DFT results

## hydroxylated α-Al2O3(1-102), with 4.1 terminal OH and 4.1 bridging OH per nm², recoil ejection of Al(OH) from the surface, kick along the outward normal to the group Al(OH) as a whole, which has 5 Al-O bonds to the surface and whose Al lies 2.26 Å below the highest atom, 1.22 nm² cell at 0 K, one trajectory after a recoil of 20.88 eV
r2SCAN molecular dynamics results
vertical displacement of Al(OH) at 5.63 fs: 0.53 angstrom
vertical displacement of Al(OH) at 11.48 fs: 1.05 angstrom
vertical displacement of Al(OH) at 17.89 fs: 1.57 angstrom
vertical displacement of Al(OH) at 25.24 fs: 2.08 angstrom
vertical displacement of Al(OH) at 32.32 fs: 2.50 angstrom
vertical displacement of Al(OH) at 42.82 fs: 3.04 angstrom